{"formula": "Li3Tl", "sg": "Fm-3m", "case": "+1% (111) biaxial strain", "xc": "PBEsol+SOC", "theoretical band gap [eV]": 0.00}
{"formula": "TiRhGa", "sg": "P63/mmc", "xc": "r2SCAN+D3(BJ)", "volume [Å³ per atom]": 14.3}